DFT results

With DFT-PBEsol, we obtain for La3Au2Sn4 [C2/m, no. 12] a K0 of 68 GPa. Calculations on ordered PbS0.25Se0.5Te0.25 [C2/m, no. 12] (under biaxial strain of +0.75% in the (001) plane) with rev-vdW-DF2 (remark: doubtful) yield a conduction-band effective mass of 0.12 m_0. Calculations on Fe3CoPt2 [P2/m, no. 10] with PBEsol+SOC yield a mean density of states in a window of roughly ±0.2 eV centred on EF of 0.647 states/eV per atom, a largest local magnetic moment (spin contribution) of 2.762 Bohr magnetons and a largest orbital moment magnitude on any atom of 0.061 Bohr magnetons. Calculations on Ca2Li5Al2 [P4/mmm, no. 123] with DFT-r2SCAN yield an E_f of -0.01 eV/atom. With DFT-HSE06, we obtain for In2AlNSb2 [F222, no. 22] (remark: doubtful: it includes the strain energy of another functional's geometry) an E_f of 0.37 eV/atom. Calculations on ordered Mg0.5Zn0.5Se [R3m, no. 160] (under biaxial strain of +0.8% in the (10-10) plane) with DFT-HSE06 yield a computed bandgap energy of 2.60 eV. With OFR2, we obtain for Hg2CdTe3 [I4/mmm, no. 139] (at the lattice parameters of Hg2ZnTe3) a computed bandgap energy of 0.00 eV. With DFT-PBEsol, we obtain for Cr2CN [P-6m2] a computed bandgap energy of 0.00 eV. With TM, we obtain for La6Al2O [Fm-3m, no. 225] (remark: doubtful: it includes the strain energy of another functional's geometry) an E_f of -0.75 eV/atom. With rMS-RPBEl, we obtain for Sr2TeSe2 [I4/mmm, no. 139] (at a pressure of 3 GPa) a volume of 29.8 Å^3/atom. Calculations on K4TlInCl6 [C2/m] (+1.5% biaxial strain in the (010) plane) with DFT-r2SCAN yield an E_strain of 1.382 meV per atom and a mean biaxial stress (tension positive) of 0.456 GPa. With DFT-PBEsol, we obtain for Cr2B [I4/mcm] (+2% uniaxial strain along [001], other dimensions held) a mean density of states in a window of roughly ±0.2 eV centred on EF of 0.869 states/eV per atom, an E_strain of 5.649 meV per atom and a σ (uniaxial, tension positive) of 9.915 GPa.